Hf(MeCp)2Me(OMe) adsorbed on bare Cu2O(111), coverage 0.81 per nm², intact
functional: rev-vdW-DF2//r2SCAN+rVV10
remark: not checked against measurements; at best metastable, as a reacted form is lower in r2SCAN+rVV10
energy of adsorption, negative when adsorption is favorable: -1.59 eV

C$_2$H$_2$ adsorbed on the Rh(111) surface precovered with 11.9 × 10^14 O atoms/cm², 1.01 nm² surface supercell
functional: rev-vdW-DF2
remark: this method missed its lab check on clean surfaces; the layer rearranges into a higher form than its reference, and a lower one may exist
E$_{ad}$ (negative = bound): -1.61 eV
shift in adsorption energy vs. the clean surface (positive if weaker): 1.25 eV

GaEt3 adsorbed on hydroxylated α-Al2O3(0001), with 15.3 bridging OH per nm², molecular adsorbate, areal density 0.73 nm⁻²
functional: ωB97M-V//r2SCAN+rVV10
remark: not checked against measurements
energy of adsorption, negative when adsorption is favorable: -1.33 eV

aniline adsorbed on hydroxylated anatase TiO2(001), with 4.7 terminal OH per nm², molecular adsorbate, areal density 0.78 nm⁻²
functional: RPBE-D3//r2SCAN+rVV10
remark: not checked against measurements; the real surface's reconstruction is left out
energy of adsorption, negative when adsorption is favorable: -0.96 eV

N$_2$ adsorbed on the W(110)(2×1)-O surface with O in threefold hollows at 1/2 ML, molecular adsorbate, areal density 0.88 nm⁻²
functional: vdW-DF2
remark: not checked against measurements
energy of adsorption, negative when adsorption is favorable: -0.09 eV

SiH$_4$ on the Si(100)-(2×1):H surface, one H on every dimer atom, molecular adsorbate, areal density 0.85 nm⁻²
functional: RPA+rSE@PBEsol//r2SCAN+rVV10
remark: not checked against measurements
energy of adsorption, negative when adsorption is favorable: -0.21 eV

hexafluoroacetylacetone (enol) adsorbed on Si0.5Ge0.5(100)-(2×1), with one H on each dimer atom, molecular adsorbate, areal density 0.82 nm⁻²
functional: r2SCAN+rVV10
remark: not checked against measurements; one random arrangement of the alloy; at best metastable, as a reacted form is lower in r2SCAN+rVV10
energy of adsorption, negative when adsorption is favorable: -0.40 eV

SiF$_2$I$_2$ adsorbed on CsCl-type RuSi(110) with Ru/Si termination
functional: optB88-vdW//rev-vdW-DF2
remark: the same calculation in rev-vdW-DF2 missed its lab check; an adsorbed state has a lower form, perhaps behind a barrier
E$_{ad}$ (negative = bound): -0.86 eV
E$_f$ (vs. HF(g), SiH$_4$(g), HI(g), H$_2$(g)): -4.76 eV